According to transition-state theory on rev-vdW-DF2//r2SCAN+rVV10, the etch step H(g) → H (on its neighbour Si), with the surface's Si-Si parted (the first reaction of H• near the Si-Si back bond of (*Si)2(*SiCl)SiCl) on silicon (100)-(2×1) with a single chlorine on each dimer atom (1.18 nm² supercell) (remark: r2SCAN+rVV10 missed its lab check on barriers; a lower path may exist; another bond may react more easily; semilocal DFT tends to lower or remove radicals' barriers; the saddle may be that of another motion) has a log10 r (r in s⁻¹ per free site) from the gas phase at 1 Torr, 25 °C of 5.6, a log10 r (r in s⁻¹ per free site) from the gas phase at 1 Torr, 250 °C of 5.5 and a log10 r (r in s⁻¹ per free site) from the gas phase at 1 Torr, 600 °C of 5.4.